Calculated properties

SevenNet-0 (machine-learned potential) run on orthorhombic Hf2Si (dihafnium silicide) (No. 62) finished: cell volume per atom = 19 Å3/atom
HSE06 run on orthorhombic ZrTi5AlP2 (No. 38), at the lattice parameters of ZrTi5AlAs2 finished: theoretical E_gap = 0.0 eV
HSE06 run on tetragonal Zr4Ti4ZnAg3 (No. 107) finished: theoretical E_gap = 0.0 eV
r2SCAN run on Ba2UZnO6 (Fm-3m), +3% biaxial strain in the (001) plane finished: static εr = 33
rVV10 run on monoclinic C18H10Cl2N2O4 (No. 14) finished: softest optical mode frequency at q = 0 (negative if unstable) = 26.29 cm⁻¹
r2SCAN run on rhombohedral ZrRh4Ga3 (No. 166), (0001) plane strained biaxially by +2% finished: DOS near EF (about ±0.2 eV) = 0.574 states/eV per atom, energy relative to the unstrained structure = 10.26 meV/atom, average of the two in-plane principal stresses (tension taken as positive) = 5.757 GPa
r2SCAN run on calcium ferrite-type CaAl2O4 finished: directional harmonic mean hole mass ⟨1/mh*⟩⁻¹ = 1.369 m₀
SevenNet-0 (machine-learned potential) run on tetragonal Li3MgV2Pd18 (No. 107) finished: isotropic shear modulus μ (Hill approximation) = 36.95 GPa, modulus of elasticity (Hill average) = 101.2 GPa, elastic modulus C11 = 195.8 GPa, elastic modulus C12 = 79.28 GPa, elastic modulus C13 = 115.2 GPa, elastic modulus C33 = 155.5 GPa
r2SCAN+D3(BJ) run on NbMoWReSe8 (Pmm2), +0.75% biaxial strain in the (010) plane finished: largest Se–ligand distance in the first coordination shell = 2.578 Å, εzz (z normal to the (010) plane) = -0.187 %
CHGNet 0.3.0 (machine-learned potential) run on Cu2GaMnSe4 (C2) finished: cell volume per atom = 22 Å3/atom
mBJ run on InAl3As3Sb (Amm2) finished: electron band mass = 0.13 m₀
r2SCAN+D4 run on trigonal In2Al4P3Sb3 (No. 156) (remark: doubtful: it includes the strain energy of another functional's geometry) finished: ΔHf = -0.3 eV atom⁻¹